First-principles data

gold tantalum tungsten telluride AuTaWTe$_5$ [P2/c, #13] | r2SCAN+rVV10 | energy of formation -0.18 eV per atom
gallium oxide Ga$_3$O$_4$ [C2/m, #12] | r²SCAN | net moment 0.00 μB per atom